DFT results

Q: What does r2SCAN+rVV10 give for the (332) facet of Zr3Pd3Sb4 (I-43d, #220) (remark: may be polar)?
A: The surface energy γ is 1.47 J/m2.

Q: What does r²SCAN give for the (10-12) facet of Ti2Nb3Mo4 (P-3m1, #164)?
A: The surface energy γ is 2.69 J/m2.

Q: What does PBEsol give for the (111) surface of ScNi2Al (Fm-3m) (no spin)?
A: The surface energy γ is 1.93 J/m2.

Task: estimate the r²SCAN result for the (011) facet of Au2Al (Pnma, #62).
Answer: surface energy γ 0.94 J/m2

Q: What does r²SCAN give for the (010) surface of MgPd2In3 (Cmcm)?
A: The surface energy γ is 0.99 J/m2.

Q: What does r²SCAN give for the (0001) facet of Dy2Fe14Al3 (R3m, #160)?
A: The surface energy γ is 2.05 J/m2.

Task: estimate the r²SCAN result for the (001) surface of MnIn17Mo3O36 (P1).
Answer: surface energy γ 0.74 J/m2

Q: What does r²SCAN give for the (010) facet of Mg4Ti5SnO16 (Cm, #8)?
A: The surface energy γ is 1.39 J/m2.